Computed values

According to SG4, ScIn$_2$S$_4$ (space group #74) has a volume of 22.7 Å³/atom.

According to DFT-r2SCAN, TaNbMo$_2$ (space group #216) has a volume of 16.6 Å³/atom.

At the rVV10 level, GeSbTe$_3$ (space group #11) (pressure: 1 GPa) shows a volume of 31.1 Å³/atom.

According to TM, CrNbWN$_3$ (space group #156) (remark: not the ground state; doubtful) has a volume of 9.8 Å³/atom.